DFT results

Compound  Space group  Theory  Formation energy [eV/atom]
SnRhLa  P-62m, hexagonal  DFT (r2SCAN)  -0.9
SnBe4BaO7  P63mc, hexagonal  r2SCAN+rVV10  -2.9